Formula & Space group & Case & Theory & Remark & Result \\
\hline
wurtzite AlN & - & Ca dopant on an Al site adjacent to a Zn dopant on an Al site (Ca_{Al}–Zn_{Al}), net charge -1, electron spin 1/2, roughly Cs local symmetry & r²SCAN on HSE06 geometries & - & total spin-up minus spin-down population of the Al atoms 0.00 electrons; total spin-up minus spin-down population of the Ca atoms 0.04 electrons; total spin-up minus spin-down population of the N atoms 0.94 electrons; total spin-up minus spin-down population of the Zn atoms 0.02 electrons \\
corundum (Al2O3) & - & Y dopant on an Al site adjacent to an Al-site vacancy (Y_{Al}–V_{Al}), charge state 0, total spin 1/2, approximate point group C1 & DD-PBE0 on HSE06 geometries & a lower, rearranged state exists & total spin-up minus spin-down population of the Al atoms -0.02 electrons; total spin-up minus spin-down population of the O atoms 1.02 electrons; total spin-up minus spin-down population of the Y atoms 0.00 electrons \\
baddeleyite (ZrO2) & - & Al dopant on a Zr site adjacent to a N dopant on an O site (Al_{Zr}–N_{O}), S = 1/2 center of charge -1 and roughly C1 symmetry, on the O site coordinated by 3 Zr at 2.09 Å on average & r²SCAN on HSE06 geometries & this charge is never the stable one & total spin-up minus spin-down population of the Al atoms -0.01 electrons; total spin-up minus spin-down population of the N atoms 0.87 electrons; total spin-up minus spin-down population of the O atoms 0.14 electrons; total spin-up minus spin-down population of the Zr atoms -0.01 electrons \\
A-La2O3 & - & Al dopant on a La site adjacent to an O-site vacancy (Al_{La}–V_{O}), -1 charge state, spin-1/2, at the O site with 4 La neighbors at an average distance of 2.39 Å, near-Cs symmetry & DD-PBE0 on HSE06 geometries & - & total spin-up minus spin-down population of the Al atoms 0.00 electrons; total spin-up minus spin-down population of the La atoms 0.61 electrons; total spin-up minus spin-down population of the O atoms 0.39 electrons \\
ordered Hf0.5Zr0.5O2 & Pc, no. 7 & Al dopant on a Hf site adjacent to an Al dopant on a Zr site (Al_{Hf}–Al_{Zr}), spin-1/2 center of approximate C1 symmetry in the -1 charge state, polar o-phase, Hf and Zr ordered on alternate (001) planes & PBEsol on HSE06 geometries & this charge is never the stable one & total spin-up minus spin-down population of the Al atoms -0.01 electrons; total spin-up minus spin-down population of the Hf atoms -0.01 electrons; total spin-up minus spin-down population of the O atoms 1.02 electrons; total spin-up minus spin-down population of the Zr atoms -0.01 electrons \\
cubic diamond (C) & - & substitutional Al adjacent to substitutional S (Al_{C}–S_{C}), net charge 0, electron spin 1/2, roughly Cs local symmetry & DFT-HSE06 & - & total spin-up minus spin-down population of the Al atoms 0.00 electrons; total spin-up minus spin-down population of the C atoms 0.68 electrons; total spin-up minus spin-down population of the S atoms 0.32 electrons \\
cassiterite (SnO2) & - & Al dopant on a Sn site adjacent to an Al dopant on a Sn site (Al_{Sn}–Al_{Sn}), net charge -1, electron spin 1/2, roughly Cs local symmetry & DFT-HSE06 & - & total spin-up minus spin-down population of the Al atoms -0.01 electrons; total spin-up minus spin-down population of the O atoms 1.02 electrons; total spin-up minus spin-down population of the Sn atoms -0.01 electrons \\
ZrSiO4 & I41/amd & Al on Si's site next to a vacancy of O, charge +2, spin 1/2, about C1 symmetry & DFT-HSE06 & - & total spin-up minus spin-down population of the Al atoms 0.00 electrons; total spin-up minus spin-down population of the O atoms 1.02 electrons; total spin-up minus spin-down population of the Si atoms 0.00 electrons; total spin-up minus spin-down population of the Zr atoms -0.02 electrons \\